gaseous SiMe2(NiPr2), name: (diisopropylamido)dimethylsilicon; ωB97M-V//ωB97X-D3(BJ) (remark: not checked against measurements); IP_vert: 6.11 eV; adiabatic IE: 5.09 eV; vertical EA: 0.13 eV; EA_ad: 1.02 eV; negative-ion vertical detachment energy: 1.64 eV
gaseous Zr(CF3)Cl3, name: trichloro(trifluoromethyl)zirconium; r2SCAN-D4//ωB97X-D3(BJ) (remark: not checked against measurements); IP_vert: 10.65 eV; adiabatic ionisation potential (AIP) for forming the rearranged cation: 9.38 eV; vertical EA: 1.35 eV; EA_ad: 1.92 eV; negative-ion vertical detachment energy: 2.38 eV
gaseous HfHCl, name: chlorohydridohafnium; ωB97M-V//ωB97X-D3(BJ) (remark: not checked against measurements; spin-contaminated); IP_vert: 7.68 eV; adiabatic IE: 7.27 eV; vertical EA: 0.72 eV; EA_ad: 0.94 eV; negative-ion vertical detachment energy: 1.10 eV
gaseous C5F12, name: perfluoropentane; ωB97M-V//ωB97X-D3(BJ) (remark: probably too low, as the hole spreads too widely); IP_vert: 12.63 eV
gaseous LaCl2(OMe), name: dichloro(methoxo)lanthanum; B2GP-PLYP-D3(BJ)//ωB97X-D3(BJ) (remark: not checked against measurements); IP_vert: 10.33 eV; adiabatic IE: 9.47 eV; vertical EA: 0.95 eV; EA_ad: 1.03 eV; negative-ion vertical detachment energy: 1.16 eV
gaseous InH(OH), name: hydrido(hydroxo)indium; B2GP-PLYP-D3(BJ)//ωB97X-D3(BJ) (remark: not checked against measurements); IP_vert: 8.07 eV; adiabatic IE: 7.10 eV; vertical EA: 1.28 eV; EA_ad: 1.70 eV; negative-ion vertical detachment energy: 2.08 eV
gaseous SH(NEt2), name: (diethylamido)hydridosulfur; CCSD(T)//ωB97X-D3(BJ) (remark: not checked against measurements); IP_vert: 8.97 eV; adiabatic IE: 7.62 eV; AEA to a weakly bound anionic complex of fragments: 0.18 eV; vertical detachment energy of the anion (weakly bound fragments): 2.65 eV
gaseous Si2H5(NiPr2), name: (diisopropylamino)disilane; B2GP-PLYP-D3(BJ)//ωB97X-D3(BJ); IP_vert: 7.76 eV; adiabatic IE: 7.45 eV
gaseous SiH2(NCO), name: dihydrido(isocyanato)silicon; PBE0-D3(BJ)//ωB97X-D3(BJ) (remark: not checked against measurements); IP_vert: 8.65 eV; adiabatic IE: 7.68 eV; vertical EA: 1.15 eV; EA_ad: 1.78 eV; negative-ion vertical detachment energy: 2.41 eV
gaseous RuMeCl2, name: dichloro(methyl)ruthenium; ωB97M-V//ωB97X-D3(BJ) (remark: not checked against measurements); IP_vert: 9.44 eV; vertical EA: 2.45 eV; EA_ad: 2.65 eV; negative-ion vertical detachment energy: 2.76 eV
gaseous CBrI3, name: bromotriiodomethane; B2GP-PLYP-D3(BJ)//ωB97X-D3(BJ); IP_vert: 8.93 eV
gaseous H2O, name: water; CCSD(T)//ωB97X-D3(BJ); IP_vert: 12.71 eV
gaseous ZrF4(PMe3), name: tetrafluoro(trimethylphosphine)zirconium; ωB97M-V//ωB97X-D3(BJ) (remark: not checked against measurements); IP_vert: 9.87 eV; adiabatic IE: 8.45 eV
gaseous Sc(OMe)2, name: dimethoxoscandium; r2SCAN-D4//ωB97X-D3(BJ) (remark: not checked against measurements); IP_vert: 5.69 eV; adiabatic IE: 5.60 eV; vertical EA: 0.43 eV; EA_ad: 0.49 eV; negative-ion vertical detachment energy: 0.49 eV
gaseous HfCl(NH3), name: amminechlorohafnium; ωB97M-V//ωB97X-D3(BJ) (remark: not checked against measurements; spin-contaminated); IP_vert: 5.87 eV; adiabatic IE: 5.80 eV
gaseous GeF4(NHMe2), name: (dimethylamine)tetrafluorogermanium; r2SCAN-D4//ωB97X-D3(BJ) (remark: not checked against measurements); IP_vert: 11.30 eV; AIE (cation is a loosely bound fragment complex): 8.72 eV; AEA to a weakly bound anionic complex of fragments: 0.89 eV; vertical detachment energy of the anion (weakly bound fragments): 3.75 eV
gaseous TiCl2Br, name: bromodichlorotitanium; CCSD(T)//ωB97X-D3(BJ) (remark: a large triples correction); IP_vert: 8.95 eV
gaseous IrO(OH), name: hydroxooxoiridium; r2SCAN-D4//ωB97X-D3(BJ) (remark: not checked against measurements); IP_vert: 9.66 eV; adiabatic IE: 9.66 eV; vertical EA: 1.22 eV; EA_ad: 1.89 eV; negative-ion vertical detachment energy: 2.20 eV
gaseous Sb(OH), name: hydroxoantimony; r2SCAN-D4//ωB97X-D3(BJ) (remark: not checked against measurements); IP_vert: 8.15 eV; adiabatic IE: 8.07 eV; vertical EA: 0.92 eV; EA_ad: 1.03 eV; negative-ion vertical detachment energy: 1.07 eV
gaseous NiCl2, name: nickel dichloride; ωB97M-V//ωB97X-D3(BJ) (remark: not checked against measurements); IP_vert: 11.49 eV; vertical EA: 2.88 eV; EA_ad: 2.96 eV; negative-ion vertical detachment energy: 3.08 eV
gaseous ZnEtCl, name: chloro(ethyl)zinc; CCSD(T)//ωB97X-D3(BJ); IP_vert: 10.28 eV
gaseous NEtMe2, name: ethyldimethylamine; B2GP-PLYP-D3(BJ)//ωB97X-D3(BJ); IP_vert: 8.33 eV; adiabatic IE: 7.57 eV
gaseous WCl2Br3, name: tribromodichlorotungsten; PBE0-D3(BJ)//ωB97X-D3(BJ) (remark: not checked against measurements); IP_vert: 8.42 eV; adiabatic IE: 8.28 eV; vertical EA: 3.12 eV; EA_ad: 3.41 eV; negative-ion vertical detachment energy: 3.53 eV
gaseous GeH2(vinyl), name: dihydrido(vinyl)germanium; PBE0-D3(BJ)//ωB97X-D3(BJ) (remark: not checked against measurements); IP_vert: 7.86 eV; adiabatic IE: 7.15 eV; vertical EA: 0.92 eV; EA_ad: 1.51 eV; negative-ion vertical detachment energy: 2.02 eV